Y2Ni9Be8 (R-3m) by DFT (r2SCAN) → density 6.10 g/cm³, cohesive energy 4.55 eV/atom, states at Fermi level 0.404 per eV per atom
La2PI (R-3m) by r2SCAN+rVV10 → density 5.83 g/cm³, cohesive energy 5.05 eV/atom, states at Fermi level 0.40 per eV per atom